DFT results

Within rev-vdW-DF2, the band of the bend of OH bonded to Si (mixed with the motion of the slab's own bonds; the lower in wavenumber of 2 such; one mode per cell) at the reacting site before the step O-H* + SiH2I2 → O-SiH2I* + HI on amorphous SiO2 with 4.1 OH per nm² (1.5 nm² cell) (remark: not checked against measurements; one small patch, and a learned potential made the glass; less sure, as it couples to atoms that were held) is found to have an infrared intensity I⊥ (per cell, field perpendicular to the surface plane) of 20 km/mol.